Calculated properties

At the r2SCAN meta-GGA level, Ta2WMoC4 in Amm2 (-1.5% biaxial strain in the (010) plane) shows a maximum first-shell C–neighbour separation r_max of 2.268 Å and a lattice strain Δd/d0 of the (010) planes of 0.566 %.